Q: What does GGA-PBEsol give for Sc<sub>4</sub>PdAg<sub>2</sub>Ga (space group R-3m)?
A: The atomic volume is 18.6 Å^3/atom.

Q: What does GGA-PBEsol give for SrAu<sub>2</sub>GeO<sub>4</sub> (space group I222)?
A: The atomic volume is 16.0 Å^3/atom.

Task: estimate the HSE result for Zn7PbSe7Te (space group P3m1).
Answer: computed band-gap energy 1.00 eV

Q: What does r²SCAN give for X2-Sc<sub>2</sub>SiO<sub>5</sub> (space group C2/c) (under biaxial strain of +1.5% in the (001) plane, other dimensions fixed)?
A: The strain energy is 5.579 meV per atom and the mean in-plane normal stress in the tension-positive convention is 5.394 GPa.